First-principles data

With r²SCAN, we obtain for a Ga atom (bonded to 4 O; 3.73 Å from the defect) at an O vacancy (charge +2; the missing O was bonded to 2 In and 1 Zn; nearest metals In at 2.3 Å, In at 2.5 Å, Zn at 2.8 Å, Ga at 2.9 Å and Ga at 3.0 Å) in amorphous oxide with a metal composition of In:Ga:Zn = 2:1:3 (remark: such values missed their lab check; a learned potential made the glass) a ⁷¹Ga quadrupolar coupling constant C_Q of -13.7 MHz and a quadrupolar asymmetry parameter η$_Q$ of 0.46.
Calculations on a Ga atom (bonded to 4 O; 3.72 Å from the defect) at interstitial H (charge +1; as a hydroxyl; nearest metals Ga at 2.4 Å, Zn at 2.6 Å, Zn at 2.6 Å, Ga at 2.6 Å and Zn at 2.7 Å) in amorphous gallium zinc oxide with an atomic Ga:Zn ratio of 1:1 with r²SCAN (remark: such values missed their lab check; a learned potential made the glass) yield a ⁷¹Ga quadrupolar coupling constant C_Q of -16.8 MHz and a quadrupolar asymmetry parameter η$_Q$ of 0.46.
Calculations on a Ga atom (bonded to 4 O at 1.81 to 1.88 Å) (the higher in coupling of 2 such) in amorphous gallium zinc oxide with an atomic Ga:Zn ratio of 1:5 (defect-free, quenched sample 5) with r²SCAN (remark: such values missed their lab check; a learned potential made the glass) yield a ⁷¹Ga quadrupolar coupling constant C_Q of 16.3 MHz and a quadrupolar asymmetry parameter η$_Q$ of 0.69.
With LAK on r2SCAN geometries, we obtain for a Ga atom (bonded to 4 O; 3.42 Å from the defect) at an O vacancy (charge +2; the missing O was bonded to 1 In and 3 Zn; nearest metals Zn at 2.0 Å, Zn at 2.5 Å, In at 2.5 Å, Zn at 2.9 Å and Zn at 3.2 Å) in amorphous InGaZnO4 of low density (4.75 g/cm³) (remark: such values missed their lab check; a learned potential made the glass; the sign means little, as η is near 1) a ⁷¹Ga quadrupolar coupling constant C_Q of -18.7 MHz.
Calculations on a Ga atom (bonded to 4 O; 3.81 Å from the defect) at an O vacancy (charge 0; the missing O was bonded to 2 Ga and 1 Zn; nearest metals Zn at 1.3 Å, Ga at 1.6 Å, Ga at 2.8 Å, Ga at 3.2 Å and Ga at 3.5 Å) in amorphous gallium zinc oxide with an atomic Ga:Zn ratio of 2:1 with LAK on r2SCAN geometries (remark: such values missed their lab check; a learned potential made the glass; includes a lasting rearrangement of the glass) yield a ⁷¹Ga quadrupolar coupling constant C_Q of -20.0 MHz.
Calculations on a Ga atom (neighbours O at 1.84, 1.89, 1.91, 1.94 and 2.12 Å; nearest metal Ga at 2.84 Å; 1.95 Å from the defect) at an O vacancy (charge +2; the missing O was bonded to 3 Ga; nearest metals Ga at 1.9 Å, Ga at 1.9 Å, Ga at 2.0 Å, Ga at 3.1 Å and Ga at 3.2 Å) in glassy Ga$_2$O$_3$ with HSE06 on r2SCAN geometries (remark: such values missed their lab check; a learned potential made the glass) yield a ⁷¹Ga quadrupolar coupling constant C_Q of -17.1 MHz and a quadrupolar asymmetry parameter η$_Q$ of 0.79.
With HSE06 on r2SCAN geometries, we obtain for a Ga atom (bonded to 4 O; 3.14 Å from the defect) at interstitial H (charge -1; as H on metal; nearest metals Ga at 1.6 Å, Zn at 2.2 Å, Zn at 2.6 Å, Ga at 3.1 Å and Ga at 3.2 Å) in amorphous oxide with a metal composition of In:Ga:Zn = 1:2:1 (remark: such values missed their lab check; a learned potential made the glass; usually not the lowest form at this charge; includes a lasting rearrangement of the glass) a ⁷¹Ga quadrupolar coupling constant C_Q of 13.0 MHz.
Calculations on a Ga atom (neighbours O at 1.81, 1.82 and 1.86 Å; H at 1.67 Å; nearest metal Zn at 2.85 Å; 1.67 Å from the defect) at an O vacancy holding one H (charge +1; as H on metal; the missing O was bonded to 2 Ga and 1 Zn; nearest metals Ga at 1.8 Å, Ga at 1.9 Å, Zn at 2.2 Å, Ga at 2.9 Å and Zn at 3.4 Å) in amorphous oxide with a metal composition of In:Ga:Zn = 1:3:2 with HSE06 on r2SCAN geometries (remark: such values missed their lab check; a learned potential made the glass; the sign means little, as η is near 1) yield a ⁷¹Ga quadrupolar coupling constant C_Q of -13.1 MHz and a quadrupolar asymmetry parameter η$_Q$ of 1.
Calculations on a Ga atom (bonded to 5 O; to 4 O without the defect; 2.51 Å from the defect) at interstitial H (charge -1; as a hydroxyl; nearest metals Ga at 2.3 Å, Ga at 2.5 Å, In at 2.5 Å, Ga at 2.9 Å and In at 3.0 Å) in amorphous In-Ga oxide (In:Ga = 1:2) with LAK on r2SCAN geometries (remark: such values missed their lab check; a learned potential made the glass; metals trap two of the electrons, and in HSE06 such forms are almost never as stable as charge +1; includes a lasting rearrangement of the glass) yield a ⁷¹Ga quadrupolar coupling constant C_Q of -18.5 MHz.
With HSE06 on r2SCAN geometries, we obtain for a Ga atom (bonded to 5 O; to 4 O without the defect; 3.74 Å from the defect) at interstitial H (charge -1; as a hydroxyl; nearest metals In at 2.5 Å, In at 2.5 Å, In at 2.6 Å, In at 2.8 Å and Ga at 3.0 Å) in amorphous indium gallium oxide with an atomic In:Ga ratio of 1:1 (remark: such values missed their lab check; a learned potential made the glass; metals trap two of the electrons, and in HSE06 such forms are almost never as stable as charge +1; includes a lasting rearrangement of the glass) a ⁷¹Ga quadrupolar coupling constant C_Q of 16.6 MHz.
With r²SCAN, we obtain for a Ga atom (bonded to 5 O; 3.70 Å from the defect) at an O vacancy (charge 0; the missing O was bonded to 1 In and 2 Ga; nearest metals Ga at 1.6 Å, Ga at 2.1 Å, In at 2.2 Å, Ga at 3.0 Å and Ga at 3.3 Å) in amorphous In-Ga oxide (In:Ga = 1:5) (remark: such values missed their lab check; a learned potential made the glass) a ⁷¹Ga quadrupolar coupling constant C_Q of -9.7 MHz and a quadrupolar asymmetry parameter η$_Q$ of 0.12.
Calculations on a Ga atom (bonded to 4 O at 1.81 to 1.85 Å) (the 2nd highest in coupling of 3 such) in amorphous Ga-Zn oxide (Ga:Zn = 5:1) (defect-free, quenched sample 6) with r²SCAN (remark: such values missed their lab check; a learned potential made the glass) yield a ⁷¹Ga quadrupolar coupling constant C_Q of -7.4 MHz and a quadrupolar asymmetry parameter η$_Q$ of 0.61.
Calculations on a Ga atom (bonded to 4 O; 3.02 Å from the defect) at an O vacancy (charge +2; the missing O was bonded to 1 Ga and 2 Zn; nearest metals Ga at 1.9 Å, Zn at 2.6 Å, Zn at 3.0 Å, Ga at 3.0 Å and Zn at 3.6 Å) in amorphous gallium zinc oxide with an atomic Ga:Zn ratio of 1:2 with r²SCAN (remark: such values missed their lab check; a learned potential made the glass) yield a ⁷¹Ga quadrupolar coupling constant C_Q of 18.4 MHz and a quadrupolar asymmetry parameter η$_Q$ of 0.70.
With r²SCAN, we obtain for a Ga atom (bonded to 4 O; 2.81 Å from the defect) at interstitial H (charge +1; as a hydroxyl; nearest metals In at 2.4 Å, In at 2.6 Å, In at 2.7 Å, Ga at 2.8 Å and Ga at 2.8 Å) in amorphous oxide with a metal composition of In:Ga:Zn = 4:1:1 (remark: such values missed their lab check; a learned potential made the glass; includes a lasting rearrangement of the glass) a ⁷¹Ga quadrupolar coupling constant C_Q of -29.4 MHz and a quadrupolar asymmetry parameter η$_Q$ of 0.23.
With r²SCAN, we obtain for a Ga atom (bonded to 5 O; 2.48 Å from the defect) at interstitial H (charge +1; as a hydroxyl; nearest metals Ga at 2.5 Å, In at 2.6 Å, In at 2.9 Å, In at 3.0 Å and In at 3.1 Å) in amorphous indium gallium oxide with an atomic In:Ga ratio of 3:1 (remark: such values missed their lab check; a learned potential made the glass) a ⁷¹Ga quadrupolar coupling constant C_Q of 18.4 MHz and a quadrupolar asymmetry parameter η$_Q$ of 0.52.
With LAK on r2SCAN geometries, we obtain for a Ga atom (bonded to 5 O; 3.78 Å from the defect) at an O vacancy (charge +2; the missing O was bonded to 2 In and 1 Ga; nearest metals Ga at 2.6 Å, In at 2.6 Å, In at 2.8 Å, In at 3.2 Å and In at 3.4 Å) in amorphous indium gallium oxide with an atomic In:Ga ratio of 2:1 (remark: such values missed their lab check; a learned potential made the glass; includes a lasting rearrangement of the glass) a ⁷¹Ga quadrupolar coupling constant C_Q of 21.0 MHz.
With r²SCAN, we obtain for a Ga atom (bonded to 4 O; to 5 O without the defect; 2.40 Å from the defect) at an O vacancy (charge +2; the missing O was bonded to 1 In and 2 Ga; nearest metals Ga at 2.4 Å, In at 2.5 Å, Ga at 3.4 Å, In at 3.4 Å and Ga at 3.4 Å) in amorphous In-Ga-Zn oxide (In:Ga:Zn = 2:3:1) (remark: such values missed their lab check; a learned potential made the glass; includes a lasting rearrangement of the glass) a ⁷¹Ga quadrupolar coupling constant C_Q of 20.5 MHz and a quadrupolar asymmetry parameter η$_Q$ of 0.16.
With HSE06 on r2SCAN geometries, we obtain for a Ga atom (bonded to 4 O at 1.80 to 1.90 Å) in amorphous oxide with a metal composition of In:Ga:Zn = 1:1:2 (defect-free, quenched sample 7) (remark: such values missed their lab check; a learned potential made the glass; the sign means little, as η is near 1) a ⁷¹Ga quadrupolar coupling constant C_Q of 14.5 MHz.
With HSE06 on r2SCAN geometries, we obtain for a Ga atom (bonded to 5 O at 1.85 to 2.26 Å) in amorphous oxide with a metal composition of In:Ga:Zn = 1:4:1 (defect-free, quenched sample 3) (remark: such values missed their lab check; a learned potential made the glass) a ⁷¹Ga quadrupolar coupling constant C_Q of -18.6 MHz.
With LAK on r2SCAN geometries, we obtain for a Ga atom (bonded to 5 O; 3.94 Å from the defect) at interstitial H (charge -1; as H on metal; nearest metals In at 1.8 Å, In at 1.9 Å, In at 2.7 Å, In at 3.0 Å and Zn at 3.2 Å) in amorphous oxide with a metal composition of In:Ga:Zn = 3:2:1 (remark: such values missed their lab check; a learned potential made the glass; usually not the lowest form at this charge) a ⁷¹Ga quadrupolar coupling constant C_Q of 19.1 MHz.
With LAK on r2SCAN geometries, we obtain for a Ga atom (bonded to 4 O; to 5 O without the defect; 3.02 Å from the defect) at interstitial H (charge -1; as H on metal; nearest metals In at 1.7 Å, Zn at 2.2 Å, Ga at 3.0 Å, In at 3.1 Å and In at 3.5 Å) in amorphous In-Ga-Zn oxide (In:Ga:Zn = 10:1:1) (remark: such values missed their lab check; a learned potential made the glass; usually not the lowest form at this charge; includes a lasting rearrangement of the glass) a ⁷¹Ga quadrupolar coupling constant C_Q of 18.4 MHz.
With r²SCAN, we obtain for a Ga atom (bonded to 4 O; 2.38 Å from the defect) at interstitial H (charge -1; as a hydroxyl; nearest metals Ga at 2.4 Å, Ga at 2.4 Å, In at 3.0 Å, In at 3.0 Å and Zn at 3.3 Å) in amorphous oxide with a metal composition of In:Ga:Zn = 3:1:1 (remark: such values missed their lab check; a learned potential made the glass; metals trap two of the electrons, and in HSE06 such forms are almost never as stable as charge +1; includes a lasting rearrangement of the glass) a ⁷¹Ga quadrupolar coupling constant C_Q of -20.7 MHz and a quadrupolar asymmetry parameter η$_Q$ of 0.67.